DFT results

With LAK on r²SCAN geometries, we obtain for an O atom (neighbours Ga at 1.82 Å (which has 4 O), Zn at 1.91 Å (4 O), In at 2.27 Å (6 O); 1.47 Å from the defect) at an O vacancy (charge +2; the missing O was bonded to 1 In and 2 Ga; nearest metals Ga at 1.9 Å, Ga at 2.2 Å, In at 2.3 Å, Zn at 2.8 Å and Zn at 2.9 Å) in InGaZnO4 in the amorphous state (remark: such values missed their lab check; a learned potential made the glass) a C_Q(¹⁷O) of 4.15 MHz and a ηQ of 0.44.